La₇In in Fm-3m by mBEEF => atomic volume 33.2 Å3/atom